* native oxide of molybdenum, modeled as amorphous MoO3 with 4.1 OH per nm², reaction O-H* + HfCl4 → O-HfCl3* + HCl at a full inhibitor layer of ethanol (bound by EtOH + OH* → C2H5O* + H2O; 3.4 per nm²), 10 Pa gas pressure, 1.46 nm² cell: transition-state theory on rev-vdW-DF2//r2SCAN+rVV10 (remark: not checked against measurements; a structure isn't fully relaxed; from a constrained structure, not a true saddle; one patch of a glass that a learned potential made; the separated products may be too high; with estimated vibrations) log₁₀ of the net reaction rate per surface site (s⁻¹) at 150 °C, side reactions ignored -0.7, log₁₀ of the net reaction rate per surface site (s⁻¹) at 250 °C, side reactions ignored 2.3, log₁₀ of the net reaction rate per surface site (s⁻¹) at 350 °C, side reactions ignored 2.5
* clean Ru(0001), reaction [C2H3O2]* + HfI4 → I* + [C2H3O2]HfI3* at a full inhibitor layer of acetic acid (bound by AcOH → C2H3O2* + ½ H2; 7.6 per nm²), less one molecule per cell,, 10 Pa gas pressure, 1.57 nm² cell: transition-state theory on r2SCAN+rVV10 (remark: not checked against measurements; a higher saddle may lie on the way; from a constrained structure, not a true saddle; the top may be a constrained point on the way into the layer; with estimated vibrations) log10(ν / s⁻¹) of the reaction out of the adsorbed state at 250 °C 12.4
* hydroxylated wurtzite ZnO(0001), with 5.6 bridging OH per nm², reaction Mo(CO)6 → Mo(CO)5* + CO, 1.08 nm² cell: r2SCAN+rVV10 (remark: not checked against measurements; the polar slab has an unscreened field) ΔE, separated reactants → adsorbed products -0.55 eV, energy of the separated products relative to the separated reactants -0.20 eV, energy of desorption of the volatile product 0.35 eV
* TiN(111) with a full O overlayer on the next-layer N sites, a third of it H-terminated, carrying O-MoOCl3* from MoOCl4 + O-H* → O-MoOCl3* + HCl, H2 adsorbed, cell footprint 0.93 nm²: r2SCAN+rVV10 (remark: not checked against measurements; the precursor's own reaction is doubtful) adsorption energy of the intact molecule, negative when bound -0.09 eV